crystal; system; method; remark; longitudinal surface stress along the 5.04 Å edge of the surface cell (negative if compressive) [N/m]; in-plane surface stress normal to the 5.04 Å lattice vector (positive = tensile) [N/m]; magnitude of the shear component of the surface stress along the 5.04 Å axis [N/m]
a free-standing (100) film of 6 cation layers cut from polar orthorhombic (Pca21) Hf0.5Zr0.5O2; polar axis c, Hf and Zr in alternate planes, with 2 HF taken up on each face per 26 Å² cell; r2SCAN+rVV10; not checked against measurements; 0.07; -1.80; 0.54